Crystal; Space group; Case; Method; μ(Co) in the lowest-energy state [μ_B]
AuAl2; No. 225; vacancy-mediated Co diffusion, substituting for Al, as a complex with a vacant Al site; optB86b-vdW on r2SCAN geometries; 0